First-principles data

Formula	Case	Theory	Remark	Cl–Ge bond length [angstrom]	Perpendicular height above the outermost heavy atom of the adsorbate-free substrate [angstrom]
bare (-111) surface of monoclinic HfO2	Cl atom (in Cl3Ge; bonded to Ge) of reacted GeCl4 (split into Cl3Ge (on Hf and O) and Cl (on Hf)), coverage 0.76 per nm²	r²SCAN+rVV10	other products may be lower	2.10	3.2